Computed values

Calculations on Mg₂Cd₄Se₂S₃Te (Cm) with MS0 (remark: doubtful: it includes the strain energy of another functional's geometry) yield an excess enthalpy over a mechanical mixture of Cm Mg₂Cd₄Se₅Te and Cm Mg₂Cd₄S₅Te of -2.612 meV per atom.
Calculations on WCo₂Ni (100) (I4/mmm) (7.2 Å thin film) with PBEsol yield a vacuum work function of 4.91 eV.
Calculations on AuInBi (112̄0) (P3m1) (9.4 Å thin film) with WC yield a vacuum work function of 4.16 eV.
With PET-MAD-S 1.6 (machine-learned potential), we obtain for Mg₃Au₂Zn₂ (Cmmm) a lowest zone-center optical phonon frequency (negative if imaginary) of 44.58 1/cm.
With r²SCAN, we obtain for the (110) surface of RuRhZnSn (F-43m) (6.5 Å film) a vacuum work function of 4.64 eV.
With PET-MAD-S 1.6+D3(BJ) (machine-learned potential), we obtain for Cd3Zn3Se5Te (Cm) a bulk modulus K of 53 GPa.
With PET-OMat-S (machine-learned potential), we obtain for Cr₄Fe₅ (I4/mmm) a formation enthalpy of 0.07 eV per atom.
Calculations on a Co_Cu center in La₃Cu (Pnma) (with 25% cobalt) with LDA yield a near-Fermi-level density of states (DOS, window half-width ≈ 0.4 eV) of 1.319 states/eV per atom.
Calculations on a V_O (q = 0) center (5-fold site) in Sr₆NbO₈ (Fm3̄m) (30-atom supercell) with AM05 yield a near-Fermi-level density of states (DOS, window half-width ≈ 0.4 eV) of 0.424 states/eV per atom.
Calculations on Mo substituting for Fe in FeCo7 (Fm-3m) (1 in 4) with PBEsol yield a near-Fermi-level density of states (DOS, window half-width ≈ 0.4 eV) of 1.192 states/eV per atom, a DOS spin polarization near EF of -40.74 %, a total spin magnetic moment of the cell of 48.5 μ_B and a maximum spin magnetic moment on a single atom of 2.506 μ_B.
With HISS, we obtain for YNi₄ZnSn₂ (112̄0) (R3̄m) (10.5 Å thin film) a calculated Eg of 0.00 eV.
Calculations on the (111) surface of RhPt3 (Pm-3m) (6.7 Å film) with v2-sregTM yield a near-Fermi-level density of states (DOS, window half-width ≈ 0.2 eV) of 2.187 states/eV per atom.